Calculated properties

Ag4In (Fdd2) / r2SCAN meta-GGA / plasma frequency: 6.54 eV / Fermi-surface rms average of v_F: 11.2 ×10⁵ m/s / electrical resistivity times electron MFP: 13.4 ×10⁻¹⁶ Ω m² / minimum plasma energy ħω_p: 6.53 eV / maximum plasma frequency: 6.55 eV / ρλ along the most favorable axis: 13.1 ×10⁻¹⁶ Ω m²
Sc2HfIr3 (Cmmm) / r2SCAN meta-GGA / plasma frequency: 5.11 eV / Fermi-surface rms average of v_F: 7.53 ×10⁵ m/s / electrical resistivity times electron MFP: 14.9 ×10⁻¹⁶ Ω m² / minimum plasma energy ħω_p: 2.94 eV / maximum plasma frequency: 7.73 eV / ρλ along the most favorable axis: 6.58 ×10⁻¹⁶ Ω m²
Sr3AuZn3 (C2/m) / r2SCAN meta-GGA / plasma frequency: 3.00 eV / Fermi-surface rms average of v_F: 3.76 ×10⁵ m/s / electrical resistivity times electron MFP: 23.2 ×10⁻¹⁶ Ω m² / minimum plasma energy ħω_p: 1.95 eV / maximum plasma frequency: 3.55 eV / ρλ along the most favorable axis: 16.4 ×10⁻¹⁶ Ω m²
La5AgBi3 (P63/mcm) / r2SCAN+rVV10 / plasma frequency: 2.43 eV / Fermi-surface rms average of v_F: 2.80 ×10⁵ m/s / electrical resistivity times electron MFP: 26.5 ×10⁻¹⁶ Ω m² / minimum plasma energy ħω_p: 1.70 eV / maximum plasma frequency: 3.45 eV / ρλ along the most favorable axis: 14.1 ×10⁻¹⁶ Ω m²
ZrTi5Pd6 (Cmmm) / r2SCAN meta-GGA / plasma frequency: 4.64 eV / Fermi-surface rms average of v_F: 3.98 ×10⁵ m/s / electrical resistivity times electron MFP: 9.74 ×10⁻¹⁶ Ω m² / minimum plasma energy ħω_p: 4.09 eV / maximum plasma frequency: 5.37 eV / ρλ along the most favorable axis: 7.56 ×10⁻¹⁶ Ω m²
Sc2MgZn3 (P-3m1) / r2SCAN meta-GGA / plasma frequency: 4.80 eV / Fermi-surface rms average of v_F: 5.30 ×10⁵ m/s / electrical resistivity times electron MFP: 11.9 ×10⁻¹⁶ Ω m² / minimum plasma energy ħω_p: 4.67 eV / maximum plasma frequency: 5.04 eV / ρλ along the most favorable axis: 10.9 ×10⁻¹⁶ Ω m²
YZrRh2 (P4/mmm) / r2SCAN meta-GGA / plasma frequency: 5.50 eV / Fermi-surface rms average of v_F: 5.43 ×10⁵ m/s / electrical resistivity times electron MFP: 9.46 ×10⁻¹⁶ Ω m² / minimum plasma energy ħω_p: 4.61 eV / maximum plasma frequency: 5.89 eV / ρλ along the most favorable axis: 8.57 ×10⁻¹⁶ Ω m²
Ag5In (C2/m) / r2SCAN meta-GGA / plasma frequency: 8.04 eV / Fermi-surface rms average of v_F: 13.0 ×10⁵ m/s / electrical resistivity times electron MFP: 10.2 ×10⁻¹⁶ Ω m² / minimum plasma energy ħω_p: 7.81 eV / maximum plasma frequency: 8.37 eV / ρλ along the most favorable axis: 9.59 ×10⁻¹⁶ Ω m²
Sr2AgSi (R3m) / r2SCAN+rVV10 / plasma frequency: 2.58 eV / Fermi-surface rms average of v_F: 4.66 ×10⁵ m/s / electrical resistivity times electron MFP: 36.5 ×10⁻¹⁶ Ω m² / minimum plasma energy ħω_p: 1.96 eV / maximum plasma frequency: 2.84 eV / ρλ along the most favorable axis: 31.1 ×10⁻¹⁶ Ω m²
AgZn2 (Fd-3m) / r2SCAN meta-GGA / plasma frequency: 6.36 eV / Fermi-surface rms average of v_F: 11.5 ×10⁵ m/s / electrical resistivity times electron MFP: 14.6 ×10⁻¹⁶ Ω m²
La3CSe2 (Fddd) / r2SCAN+rVV10 / plasma frequency: 2.86 eV / Fermi-surface rms average of v_F: 5.11 ×10⁵ m/s / electrical resistivity times electron MFP: 32.0 ×10⁻¹⁶ Ω m² / minimum plasma energy ħω_p: 2.55 eV / maximum plasma frequency: 3.03 eV / ρλ along the most favorable axis: 28.6 ×10⁻¹⁶ Ω m²
SrYPt10 (Pmmm) / r2SCAN meta-GGA / plasma frequency: 4.96 eV / Fermi-surface rms average of v_F: 5.07 ×10⁵ m/s / electrical resistivity times electron MFP: 10.9 ×10⁻¹⁶ Ω m² / minimum plasma energy ħω_p: 4.32 eV / maximum plasma frequency: 5.95 eV / ρλ along the most favorable axis: 7.41 ×10⁻¹⁶ Ω m²
Mn3Ga (P4mm) / r2SCAN meta-GGA / plasma frequency: 2.94 eV / Fermi-surface rms average of v_F: 2.67 ×10⁵ m/s / electrical resistivity times electron MFP: 17.6 ×10⁻¹⁶ Ω m² / minimum plasma energy ħω_p: 2.49 eV / maximum plasma frequency: 3.69 eV / ρλ along the most favorable axis: 13.5 ×10⁻¹⁶ Ω m²
Ti8AgZn3 (P4/mmm) / r2SCAN meta-GGA / plasma frequency: 3.06 eV / Fermi-surface rms average of v_F: 2.71 ×10⁵ m/s / electrical resistivity times electron MFP: 15.6 ×10⁻¹⁶ Ω m² / minimum plasma energy ħω_p: 2.41 eV / maximum plasma frequency: 3.34 eV / ρλ along the most favorable axis: 13.2 ×10⁻¹⁶ Ω m²
AgGa5Bi (P4/mmm) / r2SCAN meta-GGA / plasma frequency: 7.94 eV / Fermi-surface rms average of v_F: 11.7 ×10⁵ m/s / electrical resistivity times electron MFP: 9.53 ×10⁻¹⁶ Ω m² / minimum plasma energy ħω_p: 7.78 eV / maximum plasma frequency: 8.26 eV / ρλ along the most favorable axis: 8.80 ×10⁻¹⁶ Ω m²
PtAuAl2 (P4mm) / r2SCAN meta-GGA / plasma frequency: 6.03 eV / Fermi-surface rms average of v_F: 9.22 ×10⁵ m/s / electrical resistivity times electron MFP: 13.4 ×10⁻¹⁶ Ω m² / minimum plasma energy ħω_p: 5.73 eV / maximum plasma frequency: 6.17 eV / ρλ along the most favorable axis: 12.7 ×10⁻¹⁶ Ω m²
CaSc2Zr3N6 (C2/m) / r2SCAN meta-GGA / plasma frequency: 5.01 eV / Fermi-surface rms average of v_F: 7.69 ×10⁵ m/s / electrical resistivity times electron MFP: 15.5 ×10⁻¹⁶ Ω m² / minimum plasma energy ħω_p: 4.81 eV / maximum plasma frequency: 5.14 eV / ρλ along the most favorable axis: 14.4 ×10⁻¹⁶ Ω m²
NbMnAs (Pnma) / r2SCAN meta-GGA / plasma frequency: 2.45 eV / Fermi-surface rms average of v_F: 2.80 ×10⁵ m/s / electrical resistivity times electron MFP: 24.5 ×10⁻¹⁶ Ω m² / minimum plasma energy ħω_p: 2.24 eV / maximum plasma frequency: 2.71 eV / ρλ along the most favorable axis: 19.9 ×10⁻¹⁶ Ω m²
BaPdAu11 (C2/m) / r2SCAN meta-GGA / plasma frequency: 4.71 eV / Fermi-surface rms average of v_F: 7.86 ×10⁵ m/s / electrical resistivity times electron MFP: 18.4 ×10⁻¹⁶ Ω m² / minimum plasma energy ħω_p: 3.74 eV / maximum plasma frequency: 5.19 eV / ρλ along the most favorable axis: 15.9 ×10⁻¹⁶ Ω m²
Y2Au2Al3 (C2/m) / r2SCAN meta-GGA / plasma frequency: 3.51 eV / Fermi-surface rms average of v_F: 5.68 ×10⁵ m/s / electrical resistivity times electron MFP: 23.7 ×10⁻¹⁶ Ω m² / minimum plasma energy ħω_p: 2.78 eV / maximum plasma frequency: 3.98 eV / ρλ along the most favorable axis: 18.3 ×10⁻¹⁶ Ω m²
CaZnAl3 (I-4m2) / r2SCAN meta-GGA / plasma frequency: 4.72 eV / Fermi-surface rms average of v_F: 9.48 ×10⁵ m/s / electrical resistivity times electron MFP: 22.4 ×10⁻¹⁶ Ω m² / minimum plasma energy ħω_p: 2.87 eV / maximum plasma frequency: 5.42 eV / ρλ along the most favorable axis: 17.5 ×10⁻¹⁶ Ω m²
Sr3Pt7Al2 (R-3m) / r2SCAN meta-GGA / plasma frequency: 3.30 eV / Fermi-surface rms average of v_F: 4.55 ×10⁵ m/s / electrical resistivity times electron MFP: 21.8 ×10⁻¹⁶ Ω m² / minimum plasma energy ħω_p: 2.90 eV / maximum plasma frequency: 3.98 eV / ρλ along the most favorable axis: 15.9 ×10⁻¹⁶ Ω m²
InCr2Te4 (Fd-3m) / r2SCAN+rVV10 / plasma frequency: 2.06 eV / Fermi-surface rms average of v_F: 4.03 ×10⁵ m/s / electrical resistivity times electron MFP: 49.8 ×10⁻¹⁶ Ω m² / current spin polarisation P: 32 %
FeRhPd6 (P4/mmm) / r2SCAN meta-GGA / plasma frequency: 5.02 eV / Fermi-surface rms average of v_F: 3.70 ×10⁵ m/s / electrical resistivity times electron MFP: 9.76 ×10⁻¹⁶ Ω m² / minimum plasma energy ħω_p: 4.83 eV / maximum plasma frequency: 5.11 eV / ρλ along the most favorable axis: 9.42 ×10⁻¹⁶ Ω m²
BaMg2Zn2 (I4/mmm) / r2SCAN meta-GGA / plasma frequency: 5.40 eV / Fermi-surface rms average of v_F: 6.56 ×10⁵ m/s / electrical resistivity times electron MFP: 12.0 ×10⁻¹⁶ Ω m² / minimum plasma energy ħω_p: 5.11 eV / maximum plasma frequency: 5.54 eV / ρλ along the most favorable axis: 10.8 ×10⁻¹⁶ Ω m²
Pt13In9 (C2/m) / r2SCAN meta-GGA / plasma frequency: 3.39 eV / Fermi-surface rms average of v_F: 4.87 ×10⁵ m/s / electrical resistivity times electron MFP: 22.7 ×10⁻¹⁶ Ω m² / minimum plasma energy ħω_p: 2.70 eV / maximum plasma frequency: 3.95 eV / ρλ along the most favorable axis: 17.3 ×10⁻¹⁶ Ω m²
CaPdSn4 (Cmmm) / r2SCAN meta-GGA / plasma frequency: 4.88 eV / Fermi-surface rms average of v_F: 7.79 ×10⁵ m/s / electrical resistivity times electron MFP: 17.2 ×10⁻¹⁶ Ω m² / minimum plasma energy ħω_p: 2.87 eV / maximum plasma frequency: 5.79 eV / ρλ along the most favorable axis: 13.1 ×10⁻¹⁶ Ω m²
Ca6AuIn5 (Cmmm) / r2SCAN meta-GGA / plasma frequency: 5.08 eV / Fermi-surface rms average of v_F: 7.39 ×10⁵ m/s / electrical resistivity times electron MFP: 15.3 ×10⁻¹⁶ Ω m² / minimum plasma energy ħω_p: 4.87 eV / maximum plasma frequency: 5.21 eV / ρλ along the most favorable axis: 14.4 ×10⁻¹⁶ Ω m²
Ba2PdSn2 (C2/m) / r2SCAN meta-GGA / plasma frequency: 2.10 eV / Fermi-surface rms average of v_F: 3.99 ×10⁵ m/s / electrical resistivity times electron MFP: 46.6 ×10⁻¹⁶ Ω m² / minimum plasma energy ħω_p: 1.00 eV / maximum plasma frequency: 3.10 eV / ρλ along the most favorable axis: 21.6 ×10⁻¹⁶ Ω m²
Zr6SnBi2 (P-62m) / r2SCAN meta-GGA / plasma frequency: 1.62 eV / Fermi-surface rms average of v_F: 3.08 ×10⁵ m/s / electrical resistivity times electron MFP: 59.8 ×10⁻¹⁶ Ω m² / minimum plasma energy ħω_p: 1.60 eV / maximum plasma frequency: 1.66 eV / ρλ along the most favorable axis: 55.9 ×10⁻¹⁶ Ω m²
Zr3NbAl12 (P4mm) / r2SCAN meta-GGA / plasma frequency: 3.77 eV / Fermi-surface rms average of v_F: 5.80 ×10⁵ m/s / electrical resistivity times electron MFP: 23.1 ×10⁻¹⁶ Ω m² / minimum plasma energy ħω_p: 2.67 eV / maximum plasma frequency: 4.21 eV / ρλ along the most favorable axis: 18.7 ×10⁻¹⁶ Ω m²
Ca2RhZn (Amm2) / r2SCAN meta-GGA / plasma frequency: 3.78 eV / Fermi-surface rms average of v_F: 5.74 ×10⁵ m/s / electrical resistivity times electron MFP: 20.5 ×10⁻¹⁶ Ω m² / minimum plasma energy ħω_p: 2.96 eV / maximum plasma frequency: 4.74 eV / ρλ along the most favorable axis: 14.2 ×10⁻¹⁶ Ω m²